Compound  Space group  Case  Functional  Computed electronic band gap [eV]
C14H16N2S6  No. 2  under an applied pressure of 4 GPa  HISS  1.69
Pb2Zn3S5  R3m  at 6 GPa  optB88-vdW  0.43
WCo4Ti5 intermetallic  No. 123  -  PBEsol  0.00
C10H6Al2F4N4  No. 12  -  HSE06+D3  4.90